First-principles data

AlH2(dmap) adsorbed on Al-terminated NiAl(100), dmap: 1-dimethylamino-2-propoxide
functional: detailed balance with unit sticking on rev-vdW-DF2
remark: this method missed its lab check on binding energies
log10 of the thermal desorption rate constant k_des in s⁻¹ at 200 °C: -14.8
log10 of the thermal desorption rate constant k_des in s⁻¹ at 300 °C: -8.9
log10 of the thermal desorption rate constant k_des in s⁻¹ at 400 °C: -4.8